Computed values

| Crystal | Symmetry | Case | Functional | Remark | Result |
|---|---|---|---|---|---|
| YMn2Si2 (1 0 0) | I4/mmm | 5.8 Å thick film | optB86b-vdW | doubtful: it includes the strain energy of another functional's geometry | surface energy γ 2.38 J/m^2 |
| MgZnS2 | Cm | - | r²SCAN | - | volume per atom 21.1 Å^3/atom |
| In4P2AsSb | I-42m | S substituting for As, 1 in 4 | mBEEF | - | substitution energy E_sub 0.18 eV |
| ordered Hf0.5Zr0.25Ti0.25Se2 | P1 | neutral Se vacancy (site 8 of 8), 24-atom supercell | HSE06+D3(BJ) | - | computed width of the largest electronic gap close to EF 0.456 eV; computed energy separation between the highest filled and lowest empty states 0.021 eV |
| cobalt monoboride (1 1 0) | I4_1/amd | 6.2 Å thick film | HSE06 | - | vacuum work function 5.01 eV |
| rhombohedral barium bismuth oxide (11-20) | - | 12.4 Å thick film | vdW-DF2 | - | E_vac − E_CBM 4.42 eV |
| Cd6SSe2Te3 | C222 | - | HSE06 | - | computed width of the largest electronic gap close to EF 1.329 eV; computed energy separation between the highest filled and lowest empty states 1.329 eV |
| Sc4Ru2GaSn | R-3m | Cd dopant on a Ga site, 1 in every 4 substituted | r²SCAN | - | lattice constant a 4.696 Å; lattice constant c 23.07 Å; average distance from the dopant site to its 8 nearest neighbors 2.874 Å; ΔV/V (per-atom volumes) 0.899 % |
| HMnCl3 | - | In substituting for Mn in a sheet, 1 in 6 | HSE06 | not the ground state; doubtful: it includes the strain energy of another functional's geometry | substitution energy E_sub 2.32 eV |
| Li2CuAs | P-3m1 | Zn substituting for Li, 1 in 36 | r²SCAN | - | average DOS within approximately ±0.4 eV of the Fermi level 0.071 states/eV per atom |
| Li2MgMnF6 | R3 | Cd dopant on a Li site (site 1 of 2), 1 in every 8 substituted | r²SCAN | - | lattice constant a 5.228 Å; lattice constant c 13.99 Å; average distance from the dopant site to its 3 nearest neighbors 2.300 Å; ΔV/V (per-atom volumes) 5.793 % |
| MgLa2Ni3Sb4 | P-4m2 | - | PBEsol+DMFT | - | highest long-lived on-site d-electron moment in the paramagnetic (PM) phase 0.072 μB; largest instantaneous d-shell magnetic moment 0.946 μB |
| Ti3InO | Cmcm | - | GGA-PBEsol | - | average DOS within approximately ±0.4 eV of the Fermi level 0.653 states/eV per atom |
| KYRuH6 | F-43m | Sr dopant on a K site, 1 in every 8 substituted | optB86b-vdW | doubtful: it includes the strain energy of another functional's geometry | substitution energy E_sub -1.17 eV |
| BeCdSn2As4 | I-4 | (100) surface, 14.5 Å film | optPBE-vdW | - | VBM depth below vacuum 4.90 eV |
| Ge2ZrF8 | C2/m | 2D sheet, 2-layer-thick film | r2SCAN+rVV10 | - | VBM depth below vacuum 7.32 eV |